Simulation summary

Task: estimate the r2SCAN meta-GGA result for a phosphorus–hydrogen defect pair (P_{C}–H_{i}) in 4H-silicon carbide (at the k site of the C sublattice, magnetization 1 μB (charge state +1) and 0 μB (charge state 0), metastable geometry in charge state +1) (remark: one charge is never the lowest (negative U); such values missed their lab check).
Answer: full width at half maximum of the emission band at 0 K for electron capture at charge +1 0.52 eV

Q: What does DD-r²SCAN give for gold incorporated on the titanium sublattice (Au_{Ti}) in rutile (titanium dioxide) (spin-polarized, total moment 0 μB at charge state +1 and 1 μB at charge state 0) (remark: one charge is never the lowest (negative U); depends on the cell's size; the host also self-traps holes; a lower state was found; such values missed their lab check)?
A: The emission bandwidth at 0 K for hole capture by a center of charge 0 is 0.53 eV.

Task: estimate the HISS result for Ga on Al's site next to a vacancy of Al in wurtzite AlN (space group P63mc) (net spin 2 μB at charge -1 and 1 μB at charge -2) (remark: such values missed their lab check).
Answer: full width at half maximum of the emission band at 0 K for electron capture at charge -1 0.59 eV and emission bandwidth at 0 K for hole capture by a center of charge -2 0.57 eV

Q: What does r2SCAN meta-GGA give for a vacancy–hydrogen defect pair (V_{Si}–H_{i}) in zinc blende GeSi (ordered alloy, total magnetic moment 1 μB for q = 0 and 2 μB for q = -1) (remark: the spin is unsure; such values missed their lab check)?
A: The full width at half maximum of the emission band at 0 K for electron capture at charge 0 is 0.07 eV and the emission bandwidth at 0 K for hole capture by a center of charge -1 is 0.03 eV.

Task: estimate the HSE06 hybrid DFT result for technetium incorporated on the titanium sublattice (Tc_{Ti}) in tetragonal STO (spin-polarized, total moment 2 μB at charge state +1 and 3 μB at charge state 0) (remark: depends on the cell's size; may include a distortion of the host itself; such values missed their lab check).
Answer: full width at half maximum of the emission band at 0 K for electron capture at charge +1 0.58 eV

Task: estimate the HSE06 hybrid DFT result for carbon incorporated on the oxygen sublattice (C_{O}) in m-zirconium dioxide (oxygen site having 3 zirconium neighbours, mean distance 2.09 Å, excess of spin-up over spin-down worth 0 μB at charge +4 and 1 μB at charge +3) (remark: it has rearranged away from the named sites; such values missed their lab check).
Answer: full width at half maximum of the emission band at 0 K for electron capture at charge +4 0.56 eV

Task: estimate the HSE06 hybrid DFT result for nickel incorporated on the boron sublattice (Ni_{B}) in zinc blende boron arsenide (spin-polarized, total moment 2 μB at charge state -1 and 1 μB at charge state -2) (remark: such values missed their lab check).
Answer: emission bandwidth at 0 K for hole capture by a center of charge -2 0.13 eV

Q: What does DD-r²SCAN give for mercury incorporated on the aluminum sublattice (Hg_{Al}) in sapphire (aluminum oxide) (spin-polarized, total moment 0 μB at charge state -1 and 1 μB at charge state -2) (remark: such values missed their lab check)?
A: The emission bandwidth at 0 K for hole capture by a center of charge -2 is 0.70 eV.

Task: estimate the HISS result for a boron–calcium defect pair (B_{Ga}–Ca_{Ga}) in hexagonal gallium nitride (spin-polarized, total moment 1 μB at charge state 0 and 0 μB at charge state -1) (remark: such values missed their lab check).
Answer: full width at half maximum of the emission band at 0 K for electron capture at charge 0 0.44 eV and emission bandwidth at 0 K for hole capture by a center of charge -1 0.44 eV

Q: What does HISS give for Mg on Si's site next to P on Si's site in alpha-quartz SiO2 (space group P3221) (net spin 1 μB at charge +2 and 0 μB at charge +1) (remark: it has rearranged away from the named sites; such values missed their lab check)?
A: The full width at half maximum of the emission band at 0 K for electron capture at charge +2 is 0.68 eV.

Task: estimate the DD-r²SCAN result for Sc on Hf's site next to a vacancy of O in monoclinic HfO2 (space group P21/c) (on the O site with 3 Hf neighbours at a mean 2.08 Å, net spin 0 μB at charge +1 and 1 μB at charge 0, in a metastable form at charge 0) (remark: such values missed their lab check).
Answer: full width at half maximum of the emission band at 0 K for electron capture at charge +1 0.52 eV

Task: estimate the HISS result for gold incorporated on the germanium sublattice (Au_{Ge}) in tetragonal germania (total magnetic moment 0 μB for q = +1 and 1 μB for q = 0, metastable configuration at q = 0) (remark: such values missed their lab check).
Answer: emission bandwidth at 0 K for hole capture by a center of charge 0 0.67 eV

Q: What does DD-r²SCAN give for rhenium incorporated on the cadmium sublattice (Re_{Cd}) in cubic cadmium telluride (spin-polarized, total moment 1 μB at charge state +2 and 0 μB at charge state +1) (remark: such values missed their lab check)?
A: The full width at half maximum of the emission band at 0 K for electron capture at charge +2 is 0.12 eV and the emission bandwidth at 0 K for hole capture by a center of charge +1 is 0.11 eV.

Task: estimate the DD-r²SCAN result for N on O's site next to a vacancy of In in bixbyite In2O3 (space group Ia-3) (on the In site with 6 O neighbours at a mean 2.19 Å, net spin 1 μB at charge +1 and 2 μB at charge 0, in a metastable form at charge +1) (remark: one charge is never the lowest (negative U); the host also self-traps holes; such values missed their lab check).
Answer: emission bandwidth at 0 K for hole capture by a center of charge 0 0.44 eV

Q: What does r2SCAN meta-GGA give for a carbon–vacancy defect pair (C_{Si}–V_{N}) in β-silicon nitride (N site, CN = 3 (Si), d_avg = 1.74 Å, M = 0 μB (q = -1), 1 μB (q = -2), metastable at q = -1) (remark: such values missed their lab check)?
A: The full width at half maximum of the emission band at 0 K for electron capture at charge -1 is 0.62 eV and the emission bandwidth at 0 K for hole capture by a center of charge -2 is 0.61 eV.

Task: estimate the HISS result for In on P's site in zinc-blende InP (space group F-43m) (net spin 3 μB at charge +1 and 2 μB at charge 0) (remark: such values missed their lab check).
Answer: full width at half maximum of the emission band at 0 K for electron capture at charge +1 0.17 eV and emission bandwidth at 0 K for hole capture by a center of charge 0 0.16 eV